First-principles data

Compound  Symmetry  Functional  Result
CaCo(CO3)2  R-3  r2SCAN+U  K_0 105 GPa
BaInGa  No. 129  r²SCAN  absolute value of eQV_zz/h at the indium nucleus 182 MHz; In NQR frequency ν_NQR (highest line) 30.3 MHz; EFG V_zz (Ga) -0.66 ×10²¹ V/m²; asymmetry parameter η of the Ga EFG tensor 0.00; absolute value of eQV_zz/h at the gallium nucleus 2.73 MHz; Ga NQR frequency ν_NQR (highest line) 1.37 MHz